First-principles data

HSE06 ΔSCF on r2SCAN+rVV10 geometries gives a surface Al atom (bonded to 3 N, and to Cl of the adsorbate; 1.7 Å below the adsorbate-free surface's top heavy atom) beside reacted HCl (split into Cl (on Al) and H (on F)) on AlN(0001), with three F for every four top Al atoms (coverage 1.00 per nm²) (remark: its lab check passed, but had no case like this; the slab has an unscreened polarization field; the slab's own field lowers the top's lines by roughly 0.55 eV against the substrate's; other products may be lower) an Al 2p3/2 BE shift from the substrate signal of 0.18 eV.

r2SCAN ΔSCF on r2SCAN+rVV10 geometries gives a surface Al atom (bonded to 5 O, and to O of the adsorbate; 2.0 Å below the adsorbate-free surface's top heavy atom) beside intact adsorbed butanal on amorphous Al2O3 with 7.2 OH groups/nm² (at a coverage of 0.90/nm²) (remark: one small patch, and a learned potential made the glass; the surface is metastable, as it has a lower form) an Al 2p3/2 BE shift from the substrate signal of 0.64 eV, an Al 2p3/2 core-level shift excluding final-state screening, relative to the same line of the substrate of 0.53 eV and a core-hole screening contribution to the Al 2p3/2 BE shift relative to the substrate signal of 0.11 eV.

PBEsol ΔSCF on r2SCAN+rVV10 geometries gives a surface Al atom (bonded to 6 Ni and 4 Al, and to Ga of the adsorbate; 0.1 Å above the adsorbate-free surface's top heavy atom) beside intact adsorbed GaEt3 on bare NiAl(110) (coverage 1.08 per nm²) (remark: its lab check passed, but had no case like this; at best metastable, as a reacted form is lower) an Al 2p3/2 BE shift from the substrate signal of 0.34 eV.

r2SCAN ΔSCF on r2SCAN+rVV10 geometries gives a surface Al atom (bonded to 6 Ru and 2 Al, and to O of the adsorbate; 0.1 Å above the adsorbate-free surface's top heavy atom) beside intact adsorbed HCOOH on bare RuAl(110) (coverage 1.00 per nm²) (remark: its lab check passed, but had no case like this; at best metastable, as a reacted form is lower) an Al 2p3/2 BE shift from the substrate signal of 0.67 eV, an Al 2p3/2 core-level shift excluding final-state screening, relative to the same line of the substrate of 0.74 eV and a core-hole screening contribution to the Al 2p3/2 BE shift relative to the substrate signal of -0.07 eV.